Within r2SCAN with the coupling to phonons, Ho₅In₃ [I4/mcm] is found to have a r2SCAN Sommerfeld coefficient of 19.11 mJ/(mol K²).
Within r2SCAN with the coupling to phonons, LiCa₂Zn [Fm3̄m] is found to have a r2SCAN Sommerfeld coefficient of 11.46 mJ/(mol K²).